First-principles data

At the r²SCAN level, the (10-10) surface of Cu5Si (P-62m) shows a surface energy of 1.51 J/m².

According to r²SCAN, the (001) surface of Ag15CuTa15NbO48 (P1) (remark: may be polar) has a surface energy of 1.21 J/m².

At the r2SCAN+rVV10 level, the (110) surface of GdAg12Cd12Ga11Te36 (Cm) shows a surface energy of 0.45 J/m².

At the r2SCAN+rVV10 level, the (100) monoclinic Si2O3Te surface (P2_1, no. 4) shows a surface energy of 1.12 J/m².

At the r²SCAN level, the (301) orthorhombic NiMg4Cu4O9 surface (Imm2, no. 44) shows a surface energy of 0.95 J/m².

At the r²SCAN level, the (001) surface of TaW3Ir4Pt4 (C2/m) shows a surface energy of 2.44 J/m².

According to r2SCAN+U+rVV10, the (001) monoclinic Cr3Fe2O12 surface (C2/c, no. 15) has a surface energy of 0.28 J/m².

At the r²SCAN level, the (21-31) hexagonal Sc2B3C surface (P6/mmm, no. 191) shows a surface energy of 2.58 J/m².